[PET-OMat-S (machine-learned potential)] Ti2ZrCN2 [I4mm], (110) surface, 6.6 Å film: surface energy = 1.22 J/m²
[PBEsol] rhombohedral Al2NP [No. 166], (11-20) surface, film 9.4 angstroms in thickness: surface energy = 0.43 J/m²
[r2SCAN] monoclinic NiPd2IrGe2 [No. 11], (010) surface, film 3.8 angstroms in thickness: surface energy = 1.61 J/m²
[WC] L12 Ag3Au [No. 221], (111) surface, film 9.6 angstroms in thickness (remark: doubtful: it includes the strain energy of another functional's geometry): surface energy = 1.01 J/m²
[PBEsol] rhombohedral HgCd3SeTe3 [No. 160], (11-20) surface, film 4.5 angstroms in thickness: surface energy = 0.21 J/m²
[MACE-MPA-0 (machine-learned potential)] RuO2 [P42/mnm], (100) surface, 8.9 Å film: surface energy = 1.32 J/m²
[PET-OMAD-S (machine-learned potential)] rhombohedral GaInPAs [No. 160], (11-20) surface, film 8.3 angstroms in thickness: surface energy = 0.55 J/m²
[PBE] aragonite-type strontium carbonate, (001) surface, film 12.7 angstroms in thickness: surface energy = 0.56 J/m²
[LDA] rock-salt niobium carbide [No. 225], (001) surface, film 4.4 angstroms in thickness: surface energy = 1.96 J/m² [expt.: NbC (Fm-3m): mean surface energy 2.35 J/m²]
[vdW-DF-cx] TiNbO4 [Cmmm], (100) surface, 6.6 Å film: surface energy = 0.86 J/m²
[PBE] orthorhombic MoWSi4 [No. 67], (110) surface, film 7.8 angstroms in thickness (remark: doubtful: it includes the strain energy of another functional's geometry): surface energy = 2.45 J/m²
[PBEsol] SnGeO4 [Cmmm], (010) surface, 13.1 Å film: surface energy = 1.12 J/m²